Computed values

Calculations on an isolated sheet of InS (bilayer, one layer rotated by 180°, S directly above S) with BLYP yield a CBM depth below vacuum of 4.46 eV.

With HSE06@PBE, we obtain for an isolated sheet of WSe$_{2}$ (double layer, 180° relative rotation, Se facing a hollow of the other layer) a CBM depth below vacuum of 3.30 eV.

Calculations on an isolated sheet of Ge$_{2}$SbBiSe$_{5}$ (double layer, interlayer rotation 180°, Se at the Sb top site) with r²SCAN+rVV10 (remark: doubtful) yield a CBM depth below vacuum of 4.62 eV.

Calculations on an isolated sheet of Sb₂SSeTe (parallel-stacked bilayer, Te on top of Sb) with r²SCAN+D3(BJ) (remark: doubtful) yield a CBM depth below vacuum of 5.49 eV.

With HSE06, we obtain for an isolated sheet of WSeTe (double layer, 180° relative rotation, Se facing a hollow of the other layer) (remark: doubtful) a CBM depth below vacuum of 3.05 eV.

Calculations on a sheet of WSSe with LDA (remark: doubtful) yield a CBM depth below vacuum of 3.55 eV.

Calculations on an isolated sheet of Sb$_{2}$Se$_{2}$Te with LDA (remark: doubtful) yield a CBM depth below vacuum of 4.51 eV.

Calculations on an isolated sheet of WS$_{2}$ (bilayer, one layer rotated by 180°, S directly above S) with rev-vdW-DF2 yield a CBM depth below vacuum of 4.07 eV.

With LDA, we obtain for an isolated sheet of CdI$_{2}$ (bilayer, one layer rotated by 180°, I directly above I) a CBM depth below vacuum of 3.98 eV.

Calculations on a sheet of Bi2Te2S with rVV10 yield a CBM depth below vacuum of 4.60 eV.

Calculations on an isolated sheet of MoSeTe (two monolayers in the same orientation, selenium above tellurium) with HSE06 (remark: doubtful) yield a CBM depth below vacuum of 3.30 eV.

With r²SCAN+D3(BJ), we obtain for an isolated sheet of SnO$_{2}$ a CBM depth below vacuum of 5.54 eV.

With r²SCAN+D3(BJ), we obtain for a sheet of InGaS2 (two layers, parallel, S over S) (remark: doubtful) a CBM depth below vacuum of 4.72 eV.

With r²SCAN+rVV10, we obtain for an isolated sheet of Bi$_{2}$SSe$_{2}$ a CBM depth below vacuum of 4.97 eV.

With LDA, we obtain for an isolated sheet of CdCl$_{2}$ (two monolayers in the same orientation, chlorine above cadmium) a CBM depth below vacuum of 4.34 eV.

With PBE+D3(BJ), we obtain for an isolated sheet of BiInSeTe$_{2}$ (double layer, interlayer rotation 180°, Te at the Se top site) (remark: doubtful) a CBM depth below vacuum of 5.08 eV.